Computed values

r2SCAN molecular dynamics predicts that a recoiling Al atom in AlAs (space group F-43m) (bonded to 4 As, 144-atom cell at 0 K, kicked about 3° off [100], 53° from pointing at a bonded neighbour, on a line that passes 1.8 Å from the As atom 4.3 Å ahead, one trajectory after a recoil of 24.8 eV) has a number of aluminum vacancies remaining of 1, a number of arsenic vacancies remaining of 0.00, a final N_int + N_off-site + N_antisite of 1, a number of same-species replacements of 1 and a final PKA distance d_final from its starting site of 5.5 Å.